compound; space group; case; method; remark; energy relative to the R3m order with 40% unlike pairs [meV/atom]
AlAs5B2Ga2; R3m, No. 160; R3m order with 10% unlike pairs; DFT-PBEsol; -; 1.305
ordered GeSe0.5Te0.5; Cm, No. 8; -; vdW-DF2; doubtful: it includes the strain energy of another functional's geometry; -9.082
FITeZr; Pm, No. 6; -; r²SCAN+D3(BJ)-ATM+SOC; doubtful: it includes the strain energy of another functional's geometry; 14.40